{"formula": "Si DB (SiO2≡Si•) near the SiO2/strained Si0.75Ge0.25(110) interface (Si0.75Ge0.25 lattice-matched to Si)", "case": "1.4 Å into the amorphous SiO2 from interface 1, total charge 0, reaction: Si• + NH3 → Si-NH2 + H", "xc": "r2SCAN+rVV10 + transition-state theory with a kT/h prefactor", "remark": "one path at one site in one model; the bonds that change differ from those named; the released atom ends up bonded, not free; only one step of a longer route, starting from an intermediate; not checked against measurements", "zero-point-corrected log10 of the reverse reaction rate in s⁻¹ at 125 °C": 6.2, "zero-point-corrected log10 of the reverse reaction rate in s⁻¹ at 400 °C": 9.2}